crystal; system; functional; remark; ⁵¹V quadrupolar coupling constant [MHz]
4H-silicon carbide; silicon-site vanadium paired with silicon-site phosphorus, 4H polytype, charge 0, spin 1, on the quasi-cubic site of Si and the quasi-cubic site of Si, about C1 symmetry, nucleus: V with 4 C at 2.01 to 2.06 Å, part of the defect and with the most spin; r²SCAN on HSE06 geometries; "not checked against measurements; the sign means little, as η is near 1"; 1.20